First-principles data

1. hydroxylated anatase TiO2(001), with 4.7 terminal OH per nm², Si atom (bonded to C and 3 Cl, and to O of the surface) of intact adsorbed Si(nPr)Cl3, coverage 0.78 per nm²: r2SCAN+rVV10 (remark: the real surface's full reconstruction is left out) interatomic distance between bonded Si and C atoms 1.87 angstrom, distance from Si to its nearest bonded Cl neighbour 2.05 angstrom, length of the longest silicon–chlorine bond 2.36 angstrom, Si–O(surf) bond length 1.66 angstrom, height above the topmost non-hydrogen atom of the adsorbate-free surface 1.0 angstrom